[PET-OMat-S (machine-learned potential)] PdCuAuSn (#25): Voigt–Reuss–Hill shear modulus = 19.52 GPa, Young's modulus (Voigt–Reuss–Hill average) = 55.46 GPa, ν (Hill average) = 0.421, longitudinal sound velocity v_l (polycrystalline) = 3.444 km s⁻¹, v_t (polycrystal) = 1.275 km s⁻¹, Debye temperature (elastic) = 168.3 K
[rev-vdW-DF2] rhombohedral graphite (C) (#166), initial space group R-3m, form 2: Voigt–Reuss–Hill shear modulus = 116.3 GPa, Young's modulus (Voigt–Reuss–Hill average) = 280.5 GPa, elastic modulus C11 = 1060 GPa, elastic modulus C12 = 189.6 GPa, elastic modulus C13 = -3.90 GPa, elastic modulus C33 = 40.50 GPa; vs experimental value: C (diamond, Fd-3m): shear modulus 535.7 GPa (isotropic polycrystal average), Young's modulus 1141 GPa
[GGA-PBE] hexagonal Na3P: Voigt–Reuss–Hill shear modulus = 14.61 GPa, Young's modulus (Voigt–Reuss–Hill average) = 36.73 GPa, elastic modulus C11 = 49.18 GPa, elastic modulus C12 = 20.62 GPa, elastic modulus C13 = 6.61 GPa
[WC] SrSe2 (#140): Voigt–Reuss–Hill shear modulus = 25.97 GPa, Young's modulus (Voigt–Reuss–Hill average) = 65.92 GPa, elastic modulus C11 = 75.79 GPa, elastic modulus C12 = 53.36 GPa, elastic modulus C13 = 24.89 GPa
[MACE-MPA-0 (machine-learned potential)] HfVO4 (#14): Voigt–Reuss–Hill shear modulus = 95.42 GPa, Young's modulus (Voigt–Reuss–Hill average) = 249.7 GPa, ν (Hill average) = 0.308, longitudinal sound velocity v_l (polycrystalline) = 6.995 km s⁻¹, v_t (polycrystal) = 3.684 km s⁻¹, Debye temperature (elastic) = 542.5 K
[MACE-MPA-0 (machine-learned potential)] ZnSiO3 (#44), Imm2 starting structure: Voigt–Reuss–Hill shear modulus = 94.45 GPa, Young's modulus (Voigt–Reuss–Hill average) = 243.7 GPa, ν (Hill average) = 0.290, longitudinal sound velocity v_l (polycrystalline) = 7.894 km s⁻¹, v_t (polycrystal) = 4.292 km s⁻¹, Debye temperature (elastic) = 681.3 K
[GFN1-xTB (tight binding)] Sn5GeSi10 (#3): Voigt–Reuss–Hill shear modulus = 26.81 GPa, Young's modulus (Voigt–Reuss–Hill average) = 70.78 GPa, ν (Hill average) = 0.320, Vickers hardness H_V from an empirical formula = 4.049 GPa, longitudinal sound velocity v_l (polycrystalline) = 5.010 km s⁻¹, v_t (polycrystal) = 2.578 km s⁻¹
[GGA-PBEsol] Sn4Si (R-3m): Voigt–Reuss–Hill shear modulus = 24.16 GPa, Young's modulus (Voigt–Reuss–Hill average) = 61.93 GPa, elastic modulus C11 = 81.14 GPa, elastic modulus C12 = 34.38 GPa, elastic modulus C13 = 25.84 GPa, elastic modulus C33 = 90.52 GPa
[GGA-PBEsol] Mg3ZnO4 (#166): Voigt–Reuss–Hill shear modulus = 102.2 GPa, Young's modulus (Voigt–Reuss–Hill average) = 253.9 GPa, elastic modulus C11 = 320.1 GPa, elastic modulus C12 = 91.51 GPa, elastic modulus C13 = 80.24 GPa
[GGA-PBEsol] HgMgSe2 (#186): Voigt–Reuss–Hill shear modulus = 14.05 GPa, Young's modulus (Voigt–Reuss–Hill average) = 38.46 GPa, elastic modulus C11 = 70.75 GPa, elastic modulus C12 = 43.43 GPa, elastic modulus C13 = 33.92 GPa
[MACE-MPA-0 (machine-learned potential)] La2BiInO6 (P-6m2): Voigt–Reuss–Hill shear modulus = 40.08 GPa, Young's modulus (Voigt–Reuss–Hill average) = 107.3 GPa, elastic modulus C11 = 170.5 GPa, elastic modulus C12 = 102.1 GPa, elastic modulus C13 = 79.59 GPa, elastic modulus C33 = 146.0 GPa
[PET-OMat-S (machine-learned potential)] NiGe (#194): Voigt–Reuss–Hill shear modulus = 28.36 GPa, Young's modulus (Voigt–Reuss–Hill average) = 79.63 GPa, structural energy difference relative to the Pnma form = 22.96 meV per atom, ν (Hill average) = 0.404, longitudinal sound velocity v_l (polycrystalline) = 4.774 km s⁻¹, v_t (polycrystal) = 1.918 km s⁻¹